## C (No. 227), Cu interstitial defect (Cuᵢ), charge +1, no free-carrier scattering
HSE06 (partly with r²SCAN force constants) + T-matrix and Boltzmann transport results
remark: the same calculation in r2SCAN missed its lab check on dopants that give free carriers; may not be converged in the phonon mesh; from a small supercell, whose images affect the defect strongly
kL (300 K, defect conc. 1e17 cm⁻³): 2520 W m-1 K-1
phononic thermal conductivity at room temperature with 1 × 10¹⁸ defects per cubic centimeter: 2220 W m-1 K-1
κL at room temperature with 1 × 10¹⁹ defects/cm³: 1270 W m-1 K-1
lattice contribution to the thermal conductivity at room temperature with 1 × 10²⁰ defects per cm³: 291 W m-1 K-1
lattice thermal conductivity κL (300 K, 1e21 defects/cm³): 46.5 W m-1 K-1

## β-Si₃N₄, substitutional Pt impurity at the Si site (Pt(Si)), charge -4, Pt relaxed off the site, no free-carrier scattering, 1e20 defects/cm³, averaged over directions
PBEsol (partly with r²SCAN force constants) + T-matrix and Boltzmann transport results
remark: the same calculation in r2SCAN missed its lab check on dopants that give free carriers; this method makes the pure crystal's conductivity far too high
LTC at room temperature with the defect modelled solely by its mass difference ΔM: 57.2 W m-1 K-1

## 3C-SiC (No. 216), substitutional Ti impurity at the Si site (Ti(Si)), neutral, 1e20 defects/cm³
HSE06 (partly with r²SCAN force constants) + T-matrix and Boltzmann transport results
remark: the same calculation in r2SCAN missed its lab check; may not be converged in the phonon mesh; from a small supercell, whose images affect the defect strongly
phonon thermal conductivity at room temperature with mean free paths limited to 20 nm by boundary scattering: 32.1 W m-1 K-1
phonon thermal conductivity at room temperature with mean free paths limited to 100 nm by boundary scattering: 74.6 W m-1 K-1
phonon thermal conductivity at room temperature with mean free paths limited to 1000 nm by boundary scattering: 141 W m-1 K-1

## diamond cubic Si (Fd-3m), Te on Si's site, charge +2, no free-carrier scattering
HSE06 (partly with r²SCAN force constants) + T-matrix and Boltzmann transport results
remark: the same calculation in r2SCAN missed its lab check on dopants that give free carriers; rough, as it's largely extrapolated to long waves
lattice thermal conductivity κL (300 K, 1e21 defects/cm³): 24.1 W m-1 K-1

## beta-Ga2O3 (C2/m), Hf on Ga's site, octahedral Ga site, charge +1, no free-carrier scattering, 1e20 defects/cm³, averaged over directions
r²SCAN + T-matrix and Boltzmann transport results
remark: this method missed its lab check on dopants that give free carriers
LTC at room temperature with the defect modelled solely by its mass difference ΔM: 16.0 W m-1 K-1

## Ge, Cr at a substitutional site (Cr(Ge)), charge -1, 3 unpaired electrons, no free-carrier scattering, 1e20 defects/cm³
PBEsol (partly with r²SCAN force constants) + T-matrix and Boltzmann transport results
remark: the same calculation in r2SCAN missed its lab check on dopants that give free carriers; leaves out scattering by the defect's spin or reorientation; from a small supercell, whose images affect the defect strongly; the host's gap nearly or wholly closes in this functional
LTC at room temperature with the defect modelled solely by its mass difference ΔM: 48.8 W m-1 K-1
κ_lat at room temperature with the defect modeled as a pure force-constant perturbation: 19.6 W m-1 K-1

## alpha-Al₂O₃ (No. 167), substitutional Au impurity at the Al site (Au(Al)), charge +2, no free-carrier scattering, 1e20 defects/cm³, averaged over directions
HSE06 (partly with r²SCAN force constants) + T-matrix and Boltzmann transport results
remark: the same calculation in r2SCAN missed its lab check on dopants that give free carriers; the defect's scattering is probably a little low; may not be converged in the phonon mesh
κ_lat at room temperature with the defect modeled as a pure force-constant perturbation: 33.1 W m-1 K-1

## ZnInGaO₄ (No. 160), substitutional Mg impurity at the In site (Mg(In)), ordered model, charge -1, no free-carrier scattering, 1e20 defects/cm³
HSE06 (partly with r²SCAN force constants) + T-matrix and Boltzmann transport results
remark: the same calculation in r2SCAN missed its lab check on dopants that give free carriers; the defect's scattering is probably a little low; the real, disordered material conducts heat much less well
300 K lattice thermal conductivity k⊥c: 25.7 W m-1 K-1
lattice contribution to the thermal conductivity in the c direction at room temperature: 18.6 W m-1 K-1

## InN, substitutional As impurity at the In site (As(In)), charge +2, no free-carrier scattering, averaged over directions
HSE06 (partly with r²SCAN force constants) + T-matrix and Boltzmann transport results
remark: the same calculation in r2SCAN missed its lab check on dopants that give free carriers; the defect's scattering is probably a little low
kL (300 K, defect conc. 1e17 cm⁻³): 132 W m-1 K-1
phononic thermal conductivity at room temperature with 1 × 10¹⁸ defects per cubic centimeter: 129 W m-1 K-1
κL at room temperature with 1 × 10¹⁹ defects/cm³: 112 W m-1 K-1
lattice contribution to the thermal conductivity at room temperature with 1 × 10²⁰ defects per cm³: 69.3 W m-1 K-1
lattice thermal conductivity κL (300 K, 1e21 defects/cm³): 30.4 W m-1 K-1

## cubic BAs (F-43m), C on B's site, neutral, 1 unpaired electron, 1e20 defects/cm³
PBEsol (partly with r²SCAN force constants) + T-matrix and Boltzmann transport results
remark: the same calculation in r2SCAN missed its lab check; leaves out scattering by the defect's spin or reorientation; rough, as its electronic state depends on the k-points; sensitive to a small gap between the defect's levels
phonon thermal conductivity at room temperature with mean free paths limited to 20 nm by boundary scattering: 21.0 W m-1 K-1
phonon thermal conductivity at room temperature with mean free paths limited to 100 nm by boundary scattering: 66.8 W m-1 K-1
phonon thermal conductivity at room temperature with mean free paths limited to 1000 nm by boundary scattering: 157 W m-1 K-1

## zinc-blende InAs (F-43m), B on In's site, neutral, 1e20 defects/cm³
PBEsol (partly with r²SCAN force constants) + T-matrix and Boltzmann transport results
remark: the same calculation in r2SCAN missed its lab check; the host's gap nearly or wholly closes in this functional
LTC at room temperature with the defect modelled solely by its mass difference ΔM: 16.3 W m-1 K-1
κ_lat at room temperature with the defect modeled as a pure force-constant perturbation: 14.5 W m-1 K-1

## ZnO, substitutional La impurity at the Zn site (La(Zn)), charge +1, no free-carrier scattering, 1e20 defects/cm³, averaged over directions
HSE06 (partly with r²SCAN force constants) + T-matrix and Boltzmann transport results
remark: the same calculation in r2SCAN missed its lab check on dopants that give free carriers; the defect's scattering is probably a little low
κ_lat at room temperature with the defect modeled as a pure force-constant perturbation: 33.1 W m-1 K-1

## wurtzite AlN (P63mc), Ba on Al's site, charge -1, no free-carrier scattering, 1e20 defects/cm³, averaged over directions
HSE06 (partly with r²SCAN force constants) + T-matrix and Boltzmann transport results
remark: the same calculation in r2SCAN missed its lab check on dopants that give free carriers; from a small supercell, whose images affect the defect strongly
LTC at room temperature with the defect modelled solely by its mass difference ΔM: 133 W m-1 K-1

## monoclinic HfO₂ (No. 14), Li interstitial defect (Liᵢ), charge +1, no free-carrier scattering, 1e20 defects/cm³, averaged over directions
PBEsol (partly with r²SCAN force constants) + T-matrix and Boltzmann transport results
remark: the same calculation in r2SCAN missed its lab check on dopants that give free carriers; the defect's scattering is probably a little low; the host's anharmonic force constants fit less well than usual
LTC at room temperature with the defect modelled as massless and altering only the interatomic force constants: 12.2 W m-1 K-1

## rutile SnO₂, substitutional Ta impurity at the Sn site (Ta(Sn)), charge +1, no free-carrier scattering, 1e20 defects/cm³, averaged over directions
HSE06 (partly with r²SCAN force constants) + T-matrix and Boltzmann transport results
remark: the same calculation in r2SCAN missed its lab check on dopants that give free carriers; the defect's scattering is probably a little low
κ_lat at room temperature with the defect modeled as a pure force-constant perturbation: 42.2 W m-1 K-1

## GaP, substitutional Sn impurity at the P site (Sn(P)), charge -1, no free-carrier scattering, 1e20 defects/cm³
r²SCAN + T-matrix and Boltzmann transport results
remark: this method missed its lab check on dopants that give free carriers; the defect's scattering is probably a little low
phonon thermal conductivity at room temperature with mean free paths limited to 20 nm by boundary scattering: 6.17 W m-1 K-1
phonon thermal conductivity at room temperature with mean free paths limited to 100 nm by boundary scattering: 12.8 W m-1 K-1
phonon thermal conductivity at room temperature with mean free paths limited to 1000 nm by boundary scattering: 23.1 W m-1 K-1